{"compound": "FePtPd2", "space_group": "Fm-3m", "system": "at 2 GPa", "method": "DFT (PBEsol)", "density of states within about 0.2 eV of the Fermi level [states/eV per atom]": 0.837, "mean Fermi velocity [10⁵ m/s]": 2.984, "spin polarisation near the Fermi level [%]": -19.88, "largest spin moment on one atom [μB]": 3.200}
{"compound": "zinc-blende tin carbide", "method": "DFT (PBE)", "shear modulus (Hill average) [GPa]": 84.99, "Young's modulus (Hill average) [GPa]": 206.9, "elastic constant C11 [GPa]": 196.1, "elastic constant C12 [GPa]": 84.88, "elastic constant C44 [GPa]": 113.0}
{"compound": "SnGeBi4Te8", "system": "sheet, uniaxial strain of +2% parallel to the shortest primitive vector, no Poisson relaxation", "method": "DFT (PBEsol)", "energy relative to the unstrained cell [meV/atom]": 2.155, "uniaxial stress, positive in tension [N/m]": 1.555}
{"compound": "indium(I) iodide (InI)", "system": "sheet", "method": "PW91", "ionization energy [eV]": 4.92}